Calculated properties

the Σ9 (221)[1-10] symmetric tilt grain boundary in fcc Cu, pulled along its normal at 0 K with the lateral lattice held, 40-site bicrystal 2.5 Å across at its narrowest with boundaries 12 Å apart by r²SCAN (remark: not checked against measurements; the boundary gave way in part first, so it may depend much on the loading steps) => change in the ideal tensile strength from the perfect crystal's (that being pulled the same way in its smallest cell) -39.7 %